Calculated properties

Within r2SCAN on HSE06 geometries, a substitutional cobalt impurity at the zirconium site in monoclinic ZrO2 [P2_1/c] (charge 0, spin 5/2, about C1 symmetry, nucleus: O with 1 Co at 1.84 Å and 2 Zr at 2.11 to 2.18 Å, 1.84 Å from the atom with the most spin) is found to have a quadrupolar coupling constant χ of oxygen-17 of -1.38 MHz and a net unpaired spin inside the atomic Voronoi polyhedron of 0.362 electrons. A substitutional cobalt impurity at the aluminum site in α-Al2O3 (charge -2, spin 1, about C3 symmetry, nucleus: O with 3 Al at 1.78 to 1.90 Å and 1 Co at 2.18 Å, 2.18 Å from the atom with the most spin, mean of 3 alike) was studied in r2SCAN on HSE06 geometries, where its quadrupolar coupling constant χ of oxygen-17 equals 2.47 MHz and its net unpaired spin inside the atomic Voronoi polyhedron equals 0.027 electrons. The titanium-zirconium pair (Ti_Hf–Zr_Hf) in monoclinic HfO2 [P2_1/c] (charge -2, spin 1, about C1 symmetry, nucleus: O with 3 Hf at 2.09 to 2.18 Å and 1 Ti at 2.29 Å, 2.29 Å from the atom with the most spin) was studied in r2SCAN on HSE06 geometries, where its quadrupolar coupling constant χ of oxygen-17 equals -0.69 MHz and its net unpaired spin inside the atomic Voronoi polyhedron equals 0.028 electrons. F on O's site next to Ti on Hf's site in HfSiO4 [I41/amd] (charge 0, spin 1/2, about Cs symmetry, nucleus: O with 1 Si at 1.62 Å, 1 Ti at 2.01 Å and 1 Hf at 2.21 Å, 2.01 Å from the atom with the most spin) was studied in DD-PBE0 on HSE06 geometries (remark: the sign means little, as η is near 1), where its quadrupolar coupling constant χ of oxygen-17 equals -2.51 MHz.